[DFT-HSE06] TaMo10 (C2/m), (100) surface, 5.6 Å film (remark: doubtful: it includes the strain energy of another functional's geometry): surface energy = 3.72 J/m²
[PET-OMAD-S (machine-learned potential)] AgInBi (Immm), (001) surface, 5.9 Å film: surface energy = 0.73 J/m²